SrRu2Si2 (space group I4/mmm) was studied in DFT (PBE), where its computed energy gap equals 0.0 eV.
Experiment gives AlN (P63mc) a band gap of 6.1 eV. Within hybrid DFT (HSE06), wurtzite AlN (space group P63mc) is found to have a computed energy gap of 5.6 eV.
BeCa$_2$H$_6$ (space group Fm$\bar{3}$m) was studied in DFT (r2SCAN), where its net spin moment equals 0.0 μB/atom.
Within DFT (r2SCAN), L12 Fe$_3$Ga is found to have a net spin moment of 1.8 μB/atom.
10^15.1 cm⁻³ Zn-doped Si after growth at 700 °C in 10^−2 bar of hydrogen followed by an anneal at 675 °C was studied in VASP (PBEsol with hybrid band edges), where its base-10 logarithm of the hole concentration per cm³ equals 14.84 and its dopant supersaturation equals 0.221 eV.
Measurements on MoAl5 (phase not stated) find a density of 3.981 g/cm³ (X-ray). MoAl5 (space group R-3c) was studied in DFT (r2SCAN), where its theoretical density equals 4.22 g/cc, its E$_{coh}$ equals 4.19 eV per atom and its DOS at E$_F$ equals 0.229 per eV per atom.
Within r2SCAN+rVV10, AlCsS$_2$ (space group I$\bar{4}$2d) is found to have a theoretical density of 3.33 g/cc, a formation energy ΔE$_{cp}$ relative to the most competing phases of 79 meV per atom and an E$_{coh}$ of 4.15 eV per atom.
Zn(OH)F (zinc hydroxyfluoride) (space group Pnma) was studied in r2SCAN+rVV10, where its computed direct gap E$_g$^dir equals 3.37 eV.
the B-segregated Σ11 (113) Pd GB was studied in our DFT code (PBE), where its excess energy per unit grain boundary area equals 0.104 J/m2, its grain-boundary segregation energy E$_{seg}$ equals -0.488 eV per solute, its E$_{seg}$ of the least bound solute equals -0.488 eV and its expansion normal to the grain boundary equals 0.260 Å.
Within the study of a defect (r2SCAN, against HSE06's band edges), v$_{\mathrm{H}}$ in GaH$_2$K (space group Pnma) is found to have a defect formation energy for a midgap Fermi level, minimized over the allowed atomic chemical potentials of 0.70 eV.
Within DFT (r2SCAN), S$_3$ScZr (space group P3m1) is found to have a net spin moment of 0.0 μB/atom.
Within r2SCAN+rVV10, the (110) surface of Sc2RuAl (space group Fm-3m) is found to have an electron work function of 3.9 eV.
Within BEEF-vdW, PrPdCu4 (space group F-43m, cubic) is found to have a theoretical density of 8.64 g/cc and a DOS at E$_F$ of 0.70 per eV per atom.
Within hybrid DFT (HSE06), Hg$_2$InO$_6$Ta (space group R$\bar{3}$) is found to have a computed direct gap E$_g$^dir of 2.57 eV.
Within our DFT code (PBEsol), Si: the Si(001) surface with 1 N and 3 H added, structure 36ee19 is found to have an E − E$_{initial}$ of -2.02 eV.
B2 ruthenium monosilicide(110) was studied in DFT (PBE), where its E$_{surf}$ equals 1.6 J/m2.
C$_{11}$H$_9$O$_{10}$ (space group R$\bar{3}$) was studied in DD-r2SCANH, where its computed energy gap equals 8.1 eV.
Br$_2$FNbO (space group Cmcm) was studied in hybrid DFT (HSE06), where its computed energy gap equals 1.8 eV.
LaRe3B2 (space group P6/mmm) was studied in DFT (PBE), where its theoretical density equals 13.75 g/cc, its formation energy ΔE$_{cp}$ relative to the most competing phases equals 212 meV per atom, its E$_{coh}$ equals 6.77 eV per atom and its DOS at E$_F$ equals 0.85 per eV per atom.
Within DFT (r2SCAN), BiO$_5$PPb (space group C2/m) is found to have a net spin moment of 0.0 μB/atom.
Ba2PdH (space group I41/amd) was studied in DFT (r2SCAN), where its formation energy from the elements equals -0.5 eV per atom.
BaIn$_3$Sn$_2$Y$_4$ (space group P4/mmm) was studied in DFT (PBE), where its volume equals 29 Å³ per atom.
Within DFT (r2SCAN), AlBe$_2$CN (space group P6$_3$/mmc) is found to have a volume of 8 Å³ per atom.
Within r2SCAN+rVV10, CClLu (space group C2/m) is found to have a volume of 18 Å³ per atom.
Within DFT (r2SCAN), LiErS2 (space group R-3m) is found to have a volume of 20 Å³ per atom.
Within hybrid DFT (HSE06), BrNbS (space group Imm2) is found to have a computed energy gap of 0.9 eV.
Within DFT (PBE), As$_5$RbTh$_4$ (space group R$\bar{3}$m) is found to have a net spin moment of 0.0 μB/atom.
Within ΔSCF r2SCAN with Berry-phase dipoles, OV⁰ in strained 3C-SiC with ε = (+0.3%, +0.3%, 0%) is found to have a Stark-effect dipole Δp$_z$ of -0.659 D.
Within DFT (r2SCAN), B$_4$Os$_3$Ru (space group P$\bar{6}$m2) is found to have a theoretical density of 14.47 g/cc, a formation energy ΔE$_{cp}$ relative to the most competing phases of -2 meV per atom, an E$_{coh}$ of 7.22 eV per atom and a DOS at E$_F$ of 0.24 per eV per atom.
Within PBEsol Born-Oppenheimer dynamics, Sn knocked out of GaSb at −2.5% strain is found to have a TDE of 8.87 eV.
NaBiO$_3$ (sodium bismuthate(V)) (space group R3c) was studied in r2SCAN+U, where its formation energy from the elements equals -1.3 eV per atom.
Within our DFT code (r2SCAN), a sample of MoS$_2$ with 10^19.2 P and 10^16.6 O dopant atoms per cubic centimeter that was grown at 1100 °C (anion share 0.55, hydrogen pressure 10^−4 bar) before annealing at 600 °C (remark: hydrogen from H2 or its compound with the anion, whichever gives it the lower chemical potential; in holes, at the solubility limit) is found to have a doping limit in cm⁻³ (log10) of 18.80.